DFT results

tetragonal (P42/nmc) Hf0.5Zr0.5O2 with Mg on 3.12% of the cation sites and compensating vacancies on 1.56% of the O sites, stress-free, one quasi-random Zr16Hf15MgO63 cell by r2SCAN (remark: the same calculation in r2SCAN+rVV10 missed its lab check) → ΔE vs. Pca2_1 41.2 meV per formula unit
InGaZnO4 in P2/m, vacancy of Zn next to interstitial H, with its cations ordered, net spin 1 μB at charge 0 and 0 μB at charge -1 by r2SCAN (remark: one charge is never the lowest (negative U); from an extrapolated curve; such values missed their lab check) → E(q = 0, Req of q = -1) − E(q = 0, Req of q = 0) 0.34 eV, Huang–Rhys factor S for relaxation in charge state 0 from the geometry of charge state -1 6.8
electron-impact cleavage of gaseous [CuCl]2 into the monomer cation CuCl⁺, a neutral CuCl monomer and 2 outgoing electrons by B2GP-PLYP-D3(BJ)//ωB97X-D3(BJ) (remark: not checked against measurements) → thermochemical threshold Eth(0 K) 12.36 eV
vacant O site near the junction of SiO2 with the (001) surface of Si, 1.3 Å into the amorphous SiO2 from interface 1, total charge +1, reaction: Si-H-Si → Si-Si + H on a nearby anion by HISS (remark: one path at one site in one model; the products have a lower arrangement; not checked against measurements) → back-reaction barrier, Eb,rev 1.66 eV, energy change of the reaction (products minus reactants) 0.85 eV
phi-AgIn2, (001) top surface, current along [100], single crystal with fully diffuse surfaces by r²SCAN + a Boltzmann size-effect model (remark: not checked against measurements; its bulk resistivity comes from a calculation that missed its lab check) → 295 K resistivity of a square nanowire, 5 nm × 5 nm cross-section 35.1 μΩ·cm, 295 K resistivity of a square nanowire, 10 nm × 10 nm cross-section 23.5 μΩ·cm, 295 K resistivity of a square nanowire, 20 nm × 20 nm cross-section 17.8 μΩ·cm
aqueous cleavage of the Si-O bond of SiF-O at a corner of the cage Si4O6, whose other corners bear H (a cluster model of SiO2) by HF2⁻, 3 further explicit waters, etchant at 1 mol/L, associative path by r²SCAN-D4/SMD//B3LYP-D4 (remark: this method missed its lab check; the change with temperature is unreliable) → log10 of the per-bond transition state theory rate in s⁻¹ at 80 °C in 1 M etchant 6.9
Si(100)-(2×1), with one OH and one H on each dimer, and every OH on the same side of the row versus amorphous HfO2 with 6.7 OH per nm², initial uptake of MoO2Cl2 after the inhibitor butanethiol (100 Pa; a layer with a one-molecule gap in each cell wherever it stays), precursor at 10 Pa by transition-state theory on optB88-vdW//r²SCAN+rVV10 (no better than guessing on published processes) (remark: r2SCAN+rVV10 missed its lab check on sticking probabilities; first steps on ideal surfaces, not a film's selectivity; one patch of a glass that a learned potential made; this approach missed its lab check on selectivity) → log10 of the uptake rate on hydroxylated Si over that on HfO2 (250 °C) -2.4
bare (111) facet of bixbyite-structured In2O3, reaction In(SCH3)* + CH3SH(g) → In(SCH3)2* + H* (on O) at a top In atom (originally bonded to 5 O), 1.78 nm² cell by RPBE//r²SCAN+rVV10 (remark: not checked against measurements; a state may be metastable) → reaction energy of ligand uptake -0.39 eV
Zn(C2H5)2F adsorbed on Ru(0001) by r²SCAN+rVV10//rev-vdW-DF2 (remark: the same calculation in rev-vdW-DF2 missed its lab check; some starts fell apart, so it may be short-lived) → formation energy referenced to solid Zn and gas-phase CH4, HF and H2 1.26 eV
zinc-blende gallium(III) arsenide in F-43m, interstitial C atom (C(i)), charge 0, spin 1, about Cs symmetry, nucleus: As with 4 Ga at 2.42 to 2.46 Å, 4.91 Å from the atom with the most spin, mean of 2 alike by HSE06 (remark: the isotropic part lacks core polarization; in a test radical the isotropic part was over 25% off the all-electron value) → ⁷⁵As principal hyperfine coupling constant of smallest magnitude 25.8 MHz, ⁷⁵As A-tensor principal value (second largest in magnitude) 26.9 MHz, ⁷⁵As hyperfine principal component Azz (largest in magnitude) 39.9 MHz
alpha-quartz SiO2 in P3221, Zn on Si's site, net spin 1 μB at charge +1 and 0 μB at charge 0, in a metastable form at charge +1 by DD-r²SCAN (remark: it has rearranged away from the named sites; the same atoms are lower as another defect; one vibration describes it poorly; such barriers missed their lab check, and real ones can be far lower) → ΔEb for h⁺ capture (Marcus), initial charge state 0 0.09 eV
amorphous InGaZnO_x (In/Ga/Zn molar ratio 3/1/1), Zn atom (neighbours O at 1.97, 1.97, 1.99 and 2.11 Å; nearest metal In at 3.09 Å), defect-free, quenched sample 3 by r²SCAN ΔSCF (remark: not checked against measurements; a learned potential made the glass) → ΔBE(Zn 2p) relative to the Zn mean in the defect-free film -0.04 eV
CO⁺ formation by elimination of neutral CuCl from gas-phase CuCl(CO)⁺ by ωB97M-V//ωB97X-D3(BJ) (remark: not checked against measurements) → D(0 K) 5.80 eV
monoclinic HfO2(001) hydroxylated to 7.6 bridged OH groups/nm², Cl atom (bonded to Hf of the surface; accepting an H bond from O) of reacted SiMe3Cl (split into C3H9Si (on O) and Cl (on Hf)), coverage 0.95 per nm² by r²SCAN ΔSCF on r²SCAN+rVV10 geometries (remark: its lab check passed, but had no case like this; other products may be lower) → EB(Cl 2p3/2) (adsorbate-free surface E_vac = 0, calibrated to one experimental line) 202.82 eV
an adatom of H on free-standing monolayer antimonene (buckled honeycomb) by r²SCAN+rVV10 + spin-orbit coupling (remark: such values missed their lab check) → (+/0) thermodynamic transition level above the valence band edge 0.04 eV, (+/0) thermodynamic transition level below the conduction band edge 1.20 eV, vacuum-aligned ε(+1/0) -4.77 eV, (0/-) thermodynamic transition level above the valence band edge 0.90 eV, (0/-) thermodynamic transition level below the conduction band edge 0.33 eV, vacuum-aligned ε(0/-1) -3.90 eV
hydroxylated anatase TiO2(001), with 4.7 terminal OH per nm², after adsorbing 6.2 HF per nm², 1.28 nm² cell by r²SCAN+rVV10 (remark: a rebuilt layer, which a real surface needn't reach) → N_broken (back bonds, per cell) 3
non-polar orthorhombic (Pbcn) Hf0.5Zr0.5O2 with Mo on 12.5% of the cation sites and compensating vacancies on 6.25% of the cation sites, stress-free, one quasi-random Zr14Hf12Mo4O64 cell by r²SCAN+rVV10 (remark: not checked against measurements) → minimum pseudocubic lattice parameter 4.991 Å, length of the middle pseudocubic axis 5.104 Å, longest pseudocubic lattice constant 5.414 Å
zinc-blende ZnS(110), with one H2S for each top Zn, a third of them split into SH and H, reaction S-H* + HfCl4 → S-HfCl3* + HCl (first ligand exchange), 1.22 nm² cell by ωB97M-V//r²SCAN+rVV10 (remark: not checked against measurements) → adsorption energy before reaction (negative if bound) -1.18 eV, energy change on going from the separated reactants to the separated products -0.23 eV, reaction energy ΔE, separated reactants → separated products, at the most favorable site found -0.70 eV, reaction energy ΔE, separated reactants → adsorbed products (before desorption) -0.50 eV, desorption energy E_des (gaseous product) 0.27 eV
clean C54-TiSi2(001) slab, Si atom (bonded to 2 H and 2 N, and to Si of the surface) of intact adsorbed SiH2(NEt2)2, coverage 0.64 per nm² by r²SCAN ΔSCF on r²SCAN+rVV10 geometries (remark: its lab check passed, but had no case like this; the thin slab distorts; the surface is metastable, as it has a lower form; partly dissociated, with a bond stretched by over 18%) → EB(Si 2p3/2) (EF = 0, calibrated to one experimental line) 100.09 eV, Si 2p3/2 binding energy shift relative to the substrate peak 1.11 eV, initial-state contribution to the Si 2p3/2 core-level shift relative to the substrate peak 0.48 eV, relaxation contribution to the Si 2p3/2 chemical shift with respect to the substrate peak 0.63 eV
MoF5/Mo(321) adsorption system by r²SCAN+rVV10//rev-vdW-DF2 (remark: the same calculation in rev-vdW-DF2 missed its lab check on binding energies; some starts fell apart, so it may be short-lived) → harmonic-oscillator adsorption free energy at 10 Pa, 200 °C -3.77 eV, harmonic-oscillator adsorption free energy at 10 Pa, 300 °C -3.48 eV, harmonic-oscillator adsorption free energy at 10 Pa, 400 °C -3.18 eV
gaseous HfCl3(OiPr), name: trichloro(isopropoxo)hafnium by ωB97X-D3(BJ) → ZPVE 2.785 eV
amorphous InGaZnO_x (In/Ga/Zn molar ratio 1/1/4), O atom (neighbours Ga at 1.89 Å (which has 4 O), Zn at 2.03 Å (4 O), Ga at 2.15 Å (5 O), In at 2.17 Å (5 O)), defect-free, quenched sample 3 by LAK ΔSCF on r²SCAN geometries (remark: not checked against measurements; a learned potential made the glass) → ΔBE(O 1s) relative to the O mean in the defect-free film 0.18 eV
formation of rearranged BCl(NSi2H6)⁻ and neutral Cl by DEA to BCl2(NSi2H6) in the gas phase by r²SCAN-D4//ωB97X-D3(BJ) (remark: not checked against measurements) → thermochemical threshold Eth(0 K) 2.40 eV
Hf(OMe)4 adsorbed on bare monoclinic WO3(001), coverage 0.92 per nm², intact by r²SCAN+rVV10 (remark: partly dissociated, with a bond stretched by over 18%) → adsorbate charge state from Bader charge analysis (net charge, electron gain negative) 0.27 e, vacuum energy level shift on adsorption -0.63 eV
gaseous Ir(OMe), name: methoxoiridium by B2GP-PLYP-D3(BJ)//ωB97X-D3(BJ) (remark: not checked against measurements; a ground state's spin is unsure; spin-contaminated; not a one-electron transition, so may not be a spectrum's first strong band) → VDE of the anion 1.40 eV
amorphous Al2O3 with 7.2 OH per nm², MoCl5 adsorbed on a full inhibitor layer of methanesulfonic acid (bound by MeSO3H + OH* → CH3SO3* + H2O; 3.6 per nm²), 1.11 nm² cell, gas at 10 Pa by transition-state theory on optB88-vdW//r²SCAN+rVV10 (remark: not checked against measurements; one patch of a glass that a learned potential made; the slab has a lower form; with estimated vibrations) → log₁₀ of the equilibrium fractional surface coverage of the undissociated molecule at 400 °C, reactions excluded -7.4
Cd adatom on substrate-free graphene with a nanopore of four missing atoms (one C and its three nearest neighbours) by HSE06+rVV10 on r²SCAN+rVV10 geometries (remark: the same calculation in r2SCAN+rVV10 missed its lab check; the saddle is unconfirmed) → penetration transition-state energy vs. free atom 1.15 eV, transition-state energy for passing through the sheet, relative to an adatom on the pristine sheet 1.32 eV
wurtzite AlN with Ca on 16.7% of the cation sites and Zr on 16.7% of the cation sites, (0001) film at -1% biaxial strain, one quasi-random Al32Ca8Zr8N48 cell by r²SCAN+rVV10 → theoretical density 3.710 g/cc, effective polar phonon frequency perpendicular to the c axis 560 cm⁻¹, effective polar-mode frequency along the c-axis 474 cm⁻¹
polar orthorhombic (Pca21) Hf0.5Zr0.5O2 with Er on 6.25% of the cation sites and compensating vacancies on 1.56% of the O sites, stress-free, one quasi-random Hf15Zr15Er2O63 cell, lowest unconstrained path found for polarization reversal in 32 formula units by r²SCAN+rVV10 (remark: 4f levels left out) → volume per cation site at the transition state 33.78 Å³, calculated energy gap (at the transition state) 4.23 eV
amorphous InGaZnO_x (In/Ga/Zn molar ratio 1/2/1), Ga atom (neighbours O at 1.81, 1.83 and 1.87 Å; nearest metal Ga at 3.12 Å; 1.88 Å from the defect) with the most spin in its sphere at an O vacancy (charge +1; the missing O was bonded to 2 Ga and 1 Zn; nearest metals Ga at 1.9 Å, Zn at 1.9 Å, Ga at 1.9 Å, Ga at 3.1 Å and Ga at 3.3 Å) by LAK on r²SCAN geometries (remark: not checked against measurements; a learned potential made the glass; the structure isn't a minimum in HSE06; the isotropic part lacks core polarization; this form is never the stable one in HSE06) → ⁶⁹Ga isotropic hyperfine coupling constant 874 MHz, principal value of A(⁶⁹Ga) with the smallest magnitude 825 MHz, principal ⁶⁹Ga hyperfine coupling constant of intermediate magnitude 825 MHz, ⁶⁹Ga hyperfine principal value (largest in magnitude) 971 MHz
clean copper (100) surface, ordered monolayer of the carboxylic acid C11H5F17O2 (R-COOH → RCOO* + ½ H2, R = 1H,1H,2H,2H-perfluorodecyl), 2.25 molecules per nm², 1 per cell by r²SCAN+rVV10 on rev-vdW-DF2 geometries (remark: this kind of calculation missed its lab check; such changes were mostly too negative) → work function shift ΔΦ on coating 0.12 eV
1T-HfSe2 monolayer, free-standing, with one top-side Se point vacancy and one K atom by HSE06+rVV10 on r²SCAN+rVV10 geometries (remark: not checked against measurements; may not be converged) → through-layer migration barrier for an atom landing on the upper face, relative to its landing site 5.06 eV, Ea for penetration of the sheet from below, from the landing site 4.99 eV